First-principles data

| Formula | Space group | Case | Theory | Remark | Result |
|---|---|---|---|---|---|
| cubic Fe3Ga | Pm-3n, No. 223 | neutral iron-on-gallium antisite defect (Fe_Ga), 32-atom cell | vdW-DF2 | - | near-Fermi-level density of states (DOS, window half-width ≈ 0.4 eV) 0.827 states/eV per atom; near-EF spin polarization -13.60 %; cell spin magnetic moment 54.54 Bohr magnetons; largest on-site spin moment 2.265 Bohr magnetons |
| Pd2Cu7AlSn2 | Imm2 | - | DFT-PBEsol | - | near-Fermi-level density of states (DOS, window half-width ≈ 0.4 eV) 0.339 states/eV per atom; enthalpy of mixing ΔH_mix from the Imm2 end members Pd2Cu7Sn3 and Pd2Cu7Al3 3.944 meV atom⁻¹ |
| rhombohedral MgLa2MoO6 | R-3, No. 148 | - | vdW-DF2 | - | near-Fermi-level density of states (DOS, window half-width ≈ 0.4 eV) 0.330 states/eV per atom; near-EF spin polarization 97.55 %; largest on-site spin moment 1.502 Bohr magnetons |
| trigonal Hf3Zr3NiBi2 | P31m, No. 157 | neutral missing zirconium atom (v_Zr), 27-atom cell | DFT-PBEsol | - | near-Fermi-level density of states (DOS, window half-width ≈ 0.4 eV) 0.866 states/eV per atom |
| A15 niobium-three-tin | - | sodium-for-tin substitution (Na_Sn), 25% Na | DFT (LDA) | - | near-Fermi-level density of states (DOS, window half-width ≈ 0.4 eV) 1.234 states/eV per atom |
| Au7Cu2 | P-62m | Zn substituting for Au (12-fold site), 1 in 21 | DFT-PBEsol | doubtful | near-Fermi-level density of states (DOS, window half-width ≈ 0.4 eV) 0.307 states/eV per atom |
| rhombohedral Pt3Ag2 | R-3m, No. 166 | - | BEEF-vdW | - | near-Fermi-level density of states (DOS, window half-width ≈ 0.4 eV) 0.815 states/eV per atom |
| orthorhombic Sr3V2O5H2 | Immm, No. 71 | nitrogen-for-oxygen substitution (N_O) (site 1 of 3), 20% N | DFT-r2SCAN | not the ground state | near-Fermi-level density of states (DOS, window half-width ≈ 0.4 eV) 0.147 states/eV per atom; near-EF spin polarization 98.41 %; cell spin magnetic moment 3 Bohr magnetons; largest on-site spin moment 1.222 Bohr magnetons |